Simulation summary

According to r²SCAN, As4CdGa2Si (I-42m) has a mean atomic volume of 23.4 Å³/atom.
At the r2SCAN+U level, the point defect O_{i} in Ba2Fe2O8SrTi (P4/mmm) shows a volume change on inserting one O atom of 3.6 Å^3, a net spin moment change of the simulation cell after inserting one oxygen atom of 0.00 Bohr magnetons and a magnitude of the relaxation volume of a single O interstitial of 3.6 Å^3.
At the r²SCAN level, the Hf2Os4SiSn (111) surface (P4/mmm) shows a specific surface energy of 2.42 J/m².
According to HSE, rhombohedral Bi2Se3 (R-3m) has a theoretical direct gap Eg^dir of 0.82 eV. As measured, it has a band gap of 0.3 eV (298 K).
At the r²SCAN level, the HfLi4NiO6 (131) surface (C2) (no spin) (remark: may be polar) shows a specific surface energy of 1.12 J/m².
At the r2SCAN0 level, Ca15NiO16 (Immm) (remark: the magnetic order is undecided) shows a magnetization M of 0.00 μB/atom.
According to r2SCANh, O9Pr4Sr3 (P-3m1) has a formation energy from the elements of -3.33 eV atom⁻¹.
According to HSE, Ga6Li10O38TeZn21 (P3) has a theoretical band gap Eg of 2.81 eV.